Computed values

Calculations on In4GaAs4P (Imm2) with PBEsol yield a polycrystalline longitudinal sound velocity of 4.290 km s⁻¹, a S-wave velocity of the polycrystalline material of 2.354 km s⁻¹ and a Debye temperature derived from elastic moduli of 262.3 K.

With HSE06, we obtain for Ba2ZnPb (Fm-3m) a polycrystalline longitudinal sound velocity of 2.800 km s⁻¹, a S-wave velocity of the polycrystalline material of 1.697 km s⁻¹ and a Debye temperature derived from elastic moduli of 166.4 K.

Calculations on HfV2AlIn3 (Fmm2) with PBEsol yield a polycrystalline longitudinal sound velocity of 4.796 km s⁻¹, a S-wave velocity of the polycrystalline material of 2.590 km s⁻¹ and a Debye temperature derived from elastic moduli of 328.9 K.

Calculations on cubic LiZrPdGa (F-43m) with PET-OMAD-S+D3(BJ) (machine-learned potential) yield a polycrystalline longitudinal sound velocity of 5.077 km s⁻¹, a S-wave velocity of the polycrystalline material of 2.593 km s⁻¹ and a Debye temperature derived from elastic moduli of 352.3 K.

With r2SCAN, we obtain for orthorhombic Pd6CuAu2Zn3 (Cmmm) a polycrystalline longitudinal sound velocity of 4.285 km s⁻¹, a S-wave velocity of the polycrystalline material of 1.947 km s⁻¹ and a Debye temperature derived from elastic moduli of 267.2 K.

With r2SCAN, we obtain for monoclinic Ta3AgAu2 (C2/m) a polycrystalline longitudinal sound velocity of 4.223 km s⁻¹, a S-wave velocity of the polycrystalline material of 2.116 km s⁻¹ and a Debye temperature derived from elastic moduli of 273.4 K.

Calculations on W2TaMo3 (P2/m) with PBEsol yield a polycrystalline longitudinal sound velocity of 5.567 km s⁻¹, a S-wave velocity of the polycrystalline material of 2.970 km s⁻¹ and a Debye temperature derived from elastic moduli of 393.8 K.

With PET-OMat-S (machine-learned potential), we obtain for Hf3Sn (Pm-3n) a polycrystalline longitudinal sound velocity of 3.463 km s⁻¹, a S-wave velocity of the polycrystalline material of 1.630 km s⁻¹ and a Debye temperature derived from elastic moduli of 195.4 K.

Calculations on cubic RuZn6 (Fm-3m) with PET-MAD-S 1.6 (machine-learned potential) yield a polycrystalline longitudinal sound velocity of 5.046 km s⁻¹, a S-wave velocity of the polycrystalline material of 2.956 km s⁻¹ and a Debye temperature derived from elastic moduli of 396.7 K.

With PET-MAD-S 1.6 (machine-learned potential), we obtain for cubic Pt7Al (Fm-3m) a polycrystalline longitudinal sound velocity of 4.036 km s⁻¹, a S-wave velocity of the polycrystalline material of 1.848 km s⁻¹ and a Debye temperature derived from elastic moduli of 250.9 K.

Calculations on monoclinic HfZr2Ir6Pt3 (C2/m) with HSE06 yield a polycrystalline longitudinal sound velocity of 5.306 km s⁻¹, a S-wave velocity of the polycrystalline material of 3.097 km s⁻¹ and a Debye temperature derived from elastic moduli of 410.7 K.

With PET-MAD-S 1.6 (machine-learned potential), we obtain for cubic Li4HF3 (Pm-3m) a polycrystalline longitudinal sound velocity of 7.735 km s⁻¹, a S-wave velocity of the polycrystalline material of 4.844 km s⁻¹ and a Debye temperature derived from elastic moduli of 794.9 K.

With SevenNet-l3i5 (machine-learned potential), we obtain for cubic Zr6CuGa (Pm-3) a polycrystalline longitudinal sound velocity of 4.265 km s⁻¹, a S-wave velocity of the polycrystalline material of 1.886 km s⁻¹ and a Debye temperature derived from elastic moduli of 232.0 K.

Calculations on Sn5SiC6 (Cm) with r2SCAN yield a polycrystalline longitudinal sound velocity of 6.090 km s⁻¹, a S-wave velocity of the polycrystalline material of 3.574 km s⁻¹ and a Debye temperature derived from elastic moduli of 474.4 K.

With PET-MAD-S 1.6 (machine-learned potential), we obtain for cubic LiTiRhGe (F-43m) a polycrystalline longitudinal sound velocity of 5.410 km s⁻¹, a S-wave velocity of the polycrystalline material of 2.697 km s⁻¹ and a Debye temperature derived from elastic moduli of 376.1 K.

Calculations on tetragonal CoRh2Pd (I-4m2) with PBEsol yield a polycrystalline longitudinal sound velocity of 5.812 km s⁻¹, a S-wave velocity of the polycrystalline material of 3.147 km s⁻¹ and a Debye temperature derived from elastic moduli of 443.2 K.